DFT results

At the LAK level, Ni₂Co₂As₃P (space group Pmm2) (remark: doubtful: it includes the strain energy of another functional's geometry) shows a mixing enthalpy with respect to Pmma CoNiAs₂ and Pmma CoNiP₂ of 9.911 meV/atom. According to DFT (PBEsol), NiCoAsP (space group Pmm2) (remark: doubtful: the cell and its end members may not have kept one structure) has a mixing enthalpy with respect to Pmma CoNiAs₂ and Pmma CoNiP₂ of 15.93 meV/atom.